r2SCAN predicts that LiMg4V3O12 (I-42d) has a me* in the ab plane of 7.9 m_0.
r2SCAN gives Sm₃RuO₇ (Amm2) a me* along a of 1.5 m_0, an effective electron mass in the b direction of 6.0 m_0 and an electron mass parallel to the c-axis of 12 m_0.
r2SCAN+U+rVV10 gives Tl₂FeCl₂F₂ (C2/m) an electron effective mass along a direction 10° from [100] of 0.32 m_0, an electron effective mass at 10° from the normal to the ab plane of 0.47 m_0 and an effective electron mass in the b direction of 0.53 m_0.
r2SCAN+rVV10 gives KYGe₂Cl₈ (P1̄) an effective mass mn* for electrons 7° away from [111̄] of 0.69 m_0, an effective mass mn* for electrons 25° away from [11̄0] of 1.5 m_0 and an effective mass mn* for electrons 21° away from [101] of 4.3 m_0.
r2SCAN predicts that SrCoGe (Pnma) has a me* along a of 1.4 m_0, an electron mass parallel to the c-axis of 1.5 m_0 and an effective electron mass in the b direction of 1.9 m_0.
r2SCAN+U+rVV10 predicts that Fe2OsBr8 (C2/m) has an electron effective mass at 6° from the normal to the ab plane of 2.5 m_0, an electron effective mass along a direction 6° from [100] of 15 m_0 and an effective electron mass in the b direction of 17 m_0.
r2SCAN+rVV10 predicts that K2ICl (R-3m) has a me* in the ab plane of 0.43 m_0 and an electron mass parallel to the c-axis of 0.37 m_0.
r2SCAN+rVV10 predicts that K₂Ce₂S₅ (Cmce) has an electron mass parallel to the c-axis of 13 m_0 and an effective electron mass in the b direction of 13 m_0.
r2SCAN predicts that RbK₂LaF₆ (R3) has a me* in the ab plane of 0.65 m_0 and an electron mass parallel to the c-axis of 0.60 m_0.
r2SCAN predicts that α-SrGe(PO₄)₂ has an effective electron mass in the b direction of 0.49 m_0, an effective electron mass at 32° to the a* axis of 0.77 m_0 and an electron m* at 32° relative to the c axis of 0.89 m_0.
r2SCAN predicts that vaterite CaCO₃ (Ama2 model) has a me* along a of 1.3 m_0, an effective electron mass in the b direction of 1.9 m_0 and an electron mass parallel to the c-axis of 5.1 m_0.
r2SCAN+rVV10 gives Mo₃Te₂Se₄ (P6̄m2) a me* in the ab plane of 0.50 m_0.
r2SCAN+rVV10 gives C16H16CdN6O8 (P-1) an electron effective mass along a direction 3° from [100] of 3.4 m_0 and an electron m* at 8° relative to the c axis of 33 m_0.
r2SCAN+rVV10 gives C₈H₃₂N₄O₁₆P₄ (P1̄) an effective mass mn* for electrons 11° away from [111] of 0.64 m_0, an effective electron mass at 23° to the b* axis of 0.81 m_0 and an effective mass mn* for electrons 18° away from [101̄] of 1.1 m_0.
r2SCAN+rVV10 predicts that Cs3AuS2 (R-3c) has a me* in the ab plane of 0.89 m_0 and an electron mass parallel to the c-axis of 0.33 m_0.
r2SCAN predicts that α-eucryptite (LiAlSiO₄) has a me* in the ab plane of 0.50 m_0 and an electron mass parallel to the c-axis of 0.51 m_0.
r2SCAN+U predicts that MgFe4(PO4)4 (P-1) has an effective electron mass at 5° to the b* axis of 39 m_0.
r2SCAN gives FeRuP4 (P2/m) an effective electron mass at 6° to the a* axis of 0.69 m_0, an effective electron mass in the b direction of 1.6 m_0 and an electron m* at 6° relative to the c axis of 2.4 m_0.
r2SCAN+U gives Mg₁₄CoVO₁₆ (Pmmm) an electron mass parallel to the c-axis of 4.6 m_0.
r2SCAN gives La₂Mn₂O₃Se₂ (I4/mmm) a me* in the ab plane of 0.84 m_0 and an electron mass parallel to the c-axis of 4.1 m_0.
r2SCAN gives CuZnF₄ (C2/c) an electron mass parallel to the c-axis of 12 m_0 and an effective electron mass in the b direction of 45 m_0.
r2SCAN+U predicts that In3UBr7 (P1) has an effective mass mn* for electrons 7° away from [11̄0] of 12 m_0 and an electron m* at 4° relative to the c axis of 22 m_0.
r2SCAN+U gives K₃UCl₆ (P2₁/c) an electron effective mass at 13° from the normal to the ab plane of 36 m_0, an effective electron mass in the b direction of 46 m_0 and an electron effective mass along a direction 13° from [100] of 50 m_0.
r2SCAN predicts that glaserite-type K₃TmV₂O₈ has a me* in the ab plane of 1.5 m_0 and an electron mass parallel to the c-axis of 3.6 m_0.
r2SCAN+rVV10 predicts that HgBeTe2 (I-42d) has a me* in the ab plane of 0.23 m_0 and an electron mass parallel to the c-axis of 1.6 m_0.
r2SCAN+U predicts that MgAl₄VO₈ (R3m) has a me* in the ab plane of 0.43 m_0 and an electron mass parallel to the c-axis of 0.37 m_0.
r2SCAN+U predicts that Mn₃Fe₂Nb(PO₄)₆ (P1) has an effective mass mn* for electrons 18° away from [110] of 0.89 m_0 and an effective mass mn* for electrons 19° away from [11̄0] of 0.95 m_0.
r2SCAN predicts that PbCuSF (P4/nmm) has a me* in the ab plane of 0.47 m_0 and an electron mass parallel to the c-axis of 1.8 m_0.
r2SCAN+rVV10 predicts that Cs3La2AcS6 (C2/m) has an electron effective mass at 8° from the normal to the ab plane of 0.61 m_0 and an effective electron mass m*e (⊥ to that direction) of 0.56 m_0.
r2SCAN gives Sr₂MgUS₅ (Cmc2₁) a me* along a of 3.2 m_0 and an electron mass parallel to the c-axis of 27 m_0.
r2SCAN gives ordered Hg₀.₅Zn₀.₅O (Pna2₁) an effective electron mass in the b direction of 0.18 m_0, an electron mass parallel to the c-axis of 0.48 m_0 and a me* along a of 0.50 m_0.
r2SCAN+rVV10 gives NaInGa₂I₄ (P2/m) an effective mass mn* for electrons 3° away from [101] of 0.23 m_0, an effective electron mass in the b direction of 0.24 m_0 and an effective mass mn* for electrons 3° away from [101̄] of 0.57 m_0.